{"compound": "C26H30N4O9", "space_group": "No. 5", "method": "r²SCAN+rVV10", "electron density of states mass [m_e]": 14, "effective density of conduction states at 300 K [per cm³]": 1.3e+21, "distance to the next conduction band [eV]": 0.00, "hole mass [m_e]": 29, "hole density of states mass [m_e]": 14, "effective density of valence states at 300 K [per cm³]": 1.3e+21}
{"compound": "Sn2RhSc6", "space_group": "No. 189", "method": "r2SCAN", "field gradient Vzz (Rh) [×10²¹ V/m²]": 15.2, "field gradient's asymmetry (Rh)": 0.00, "field gradient Vzz (Sn) [×10²¹ V/m²]": 16.5, "field gradient's asymmetry (Sn)": 0.00}